Calculated properties

cubic Nb6SnBi in #200 by MACE-MPA-0 (machine-learned potential) => longitudinal acoustic velocity (polycrystalline average) 5.276 km s⁻¹, polycrystalline shear wave velocity 2.959 km s⁻¹, ΘD (elastic) 366.7 K
tetragonal ZrTiPt in #107 by r²SCAN => mean atomic volume 18 Å³/atom